Simulation summary

HSE run on NaHgBiF₆ (P3) finished: calculated widest gap near the Fermi level = 4.689 eV, calculated gap between filled and empty levels = 4.689 eV
r2SCAN+D4 run on In₂AlAs₃ (P2₁) finished: calculated widest gap near the Fermi level = 0.868 eV, calculated gap between filled and empty levels = 0.868 eV
HSE run on AlB3N4 (P-43m), neutral B vacancy, 32-atom cell finished: calculated widest gap near the Fermi level = 2.778 eV, calculated gap between filled and empty levels = 0.829 eV, net spin moment of the cell = 3 μB, largest spin moment on one atom = 0.463 μB
r²SCAN run on Y₃NiAlS₇ (P6₃) (remark: doubtful: two programs disagree under PBEsol) finished: calculated widest gap near the Fermi level = 1.154 eV, calculated gap between filled and empty levels = 1.154 eV
GW (G0W0@r2SCAN) run on monoclinic AlNbO₄, Zr_{Al} center, 1/6 substitution finished: calculated widest gap near the Fermi level = 3.812 eV, calculated gap between filled and empty levels = 1.136 eV
HSE run on BaTl₂Cr₂O₈ (R3̄m), v_{O}⁰ center (2-fold site), supercell size: 26 atoms (remark: doubtful) finished: calculated widest gap near the Fermi level = 2.438 eV
HSE run on K₂HfH₆ (P6̄2m) finished: calculated widest gap near the Fermi level = 4.868 eV, calculated gap between filled and empty levels = 4.868 eV
GGA-PBEsol run on Zn₂GeSi₂O₈ (C2/m), Sb_{Si} center, Sb doping level: 25% finished: calculated widest gap near the Fermi level = 1.472 eV, calculated gap between filled and empty levels = 0.000 eV